DFT results

[HSE06 hybrid DFT] threefold-coordinated oxygen vacancy in a 5 nm HfO2 film on 3.34 nm of SiO2: binding energy = 0.000 eV